Simulation summary

DFT (r2SCAN) run on Ca5Mn2N6 in Pm finished: mass density = 3.00 g cm⁻³, formation energy ΔE_cp relative to the most competing phases = 142 meV/atom, cohesive energy of the solid = 4.38 eV atom⁻¹
DFT (r2SCAN) run on orthorhombic Zr3Co4Ge2Si2 in Immm finished: mass density = 7.39 g cm⁻³, formation energy ΔE_cp relative to the most competing phases = -11 meV/atom, cohesive energy of the solid = 5.55 eV atom⁻¹, N(E_F) = 0.41 per eV per atom
DFT (r2SCAN) run on trigonal LaSc18Hf5N24 in P-3m1 finished: mass density = 6.45 g cm⁻³, formation energy ΔE_cp relative to the most competing phases = 40 meV/atom, cohesive energy of the solid = 6.77 eV atom⁻¹, N(E_F) = 0.13 per eV per atom
r2SCAN+U run on alpha-ferric oxide finished: mass density = 5.23 g cm⁻³, formation energy ΔE_cp relative to the most competing phases = -110 meV/atom [experiment: density 5240 kg/m³ (trigonal, 293 K)]
DFT (r2SCAN) run on trigonal CaMg2As2 in P-3m1 finished: mass density = 3.40 g cm⁻³, formation energy ΔE_cp relative to the most competing phases = -107 meV/atom, cohesive energy of the solid = 3.39 eV atom⁻¹ [experiment: density 3.4 g/cm³ (Al2CaSi2 type, X-ray density)]
r2SCAN+rVV10 run on trigonal Zr3Ti3W4Se6S14 in P3 finished: mass density = 5.37 g cm⁻³, formation energy ΔE_cp relative to the most competing phases = 52 meV/atom, cohesive energy of the solid = 5.43 eV atom⁻¹, N(E_F) = 0.04 per eV per atom
DFT (r2SCAN) run on 2H delafossite silver aluminate finished: mass density = 6.29 g cm⁻³, formation energy ΔE_cp relative to the most competing phases = -59 meV/atom, cohesive energy of the solid = 5.22 eV atom⁻¹
DFT (r2SCAN) run on cubic Sr6PbGeO2 in Fm-3m finished: mass density = 5.22 g cm⁻³, formation energy ΔE_cp relative to the most competing phases = 13 meV/atom, cohesive energy of the solid = 3.93 eV atom⁻¹